DFT results

At the rev-vdW-DF2//r2SCAN+rVV10 level, the reaction O(surface) + 2 HBr(g) → 2 Br(surface) + H2O(g) on initially bare monoclinic HfO2(-111), after replacing 0.8 O per nm² by 2 Br each (1.31 nm² cell) (remark: not checked against measurements) shows a mean energy change of the reaction on going from zero to this coverage of -2.11 eV.